First-principles data

At the HSE06 level, V_N–Mg_Si in β-trisilicon tetranitride (lowest-energy configuration for each charge state) (remark: not checked against measurements) shows a relaxation volume (charge state +1, electron reservoir at the VBM) of 10.8 Å^3, an Ω_rel for q = +1 with EF at the conduction-band minimum of 13.0 Å^3, a sensitivity of the defect formation energy to biaxial tensile strain in the (001) plane, charge state +1, electron chemical potential at the VBM of -323 meV/%, a dE_f/dε for uniaxial stress ∥ [100] (ε > 0 in tension, q = +1, EF = E_VBM, min. over orientations) of -133 meV/% and an upper limit over orientations of the formation energy vs. tensile strain slope, uniaxial stress along [100], charge +1, Fermi energy at the valence band edge of -25 meV/%. According to r2SCAN, the point defect Nᵢ in platinum dialuminide (Fm-3m) (ground-state configuration, N adjacent to 4 Al and 1 Pt) (remark: rough, from a coarse k-mesh) has an Ω_rel of 7.2 Å^3. According to DD-r2SCAN, W on Ga's site in β-Ga2O3 (C2/m) (in its lowest form at each charge) (remark: not checked against measurements) has a relaxation volume (charge state +1, electron reservoir at the VBM) of 5.7 Å^3 and an Ω_rel for q = +1 with EF at the conduction-band minimum of 12.9 Å^3. According to DD-r2SCAN, O_As–B_Ga in gallium monoarsenide (lowest-energy configuration for each charge state) has a relaxation volume (charge state +1, electron reservoir at the VBM) of -6.6 Å^3, an Ω_rel for q = +1 with EF at the conduction-band minimum of 11.6 Å^3, a minimum dE_f/dε over defect orientations for biaxial tensile strain in the (001) plane, q = +1, EF at the VBM of -4 meV/%, a largest (most positive) strain derivative of the formation energy among defect orientations, (001) biaxial tension, charge state +1, Fermi level at the valence band maximum of 113 meV/%, a dE_f/dε for uniaxial stress ∥ [110] (ε > 0 in tension, q = +1, EF = E_VBM, min. over orientations) of -22 meV/% and an upper limit over orientations of the formation energy vs. tensile strain slope, uniaxial stress along [110], charge +1, Fermi energy at the valence band edge of 66 meV/%. According to DD-r2SCAN, the point defect Tc_C in cubic diamond (carbon) (lowest-energy configuration for each charge state) has a relaxation volume (charge state -1, electron reservoir at the VBM) of 13.3 Å^3, an Ω_rel for q = -1 with EF at the conduction-band minimum of 12.4 Å^3, a sensitivity of the defect formation energy to biaxial tensile strain in the (001) plane, charge state -1, electron chemical potential at the VBM of -696 meV/% and a strain coefficient of the formation energy for uniaxial stress along [110], tension positive, charge state q = -1, EF = VBM of -345 meV/%. At the PBEsol level, interstitial B in zinc-blende InP (F-43m) (in the lowest form on its migration path) (remark: a rival form or path lies close; the same calculation in r2SCAN missed its lab check) shows a relaxation volume (charge state +1, electron reservoir at the VBM) of 16.2 Å^3 and an Ω_rel for q = +1 with EF at the conduction-band minimum of 29.1 Å^3. According to r2SCAN, the point defect Si_Hf in ferroelectric orthorhombic hafnium(IV) oxide (lowest-energy configuration for each charge state) (remark: not checked against measurements) has a relaxation volume (charge state +1, electron reservoir at the VBM) of -2.4 Å^3 and an Ω_rel for q = +1 with EF at the conduction-band minimum of -0.7 Å^3. According to DD-r2SCAN, N_O–F_O in α-aluminum(III) oxide (R-3c) (lowest-energy configuration for each charge state) (remark: not checked against measurements) has a relaxation volume (charge state +1, electron reservoir at the VBM) of 3.8 Å^3 and an Ω_rel for q = +1 with EF at the conduction-band minimum of 11.9 Å^3.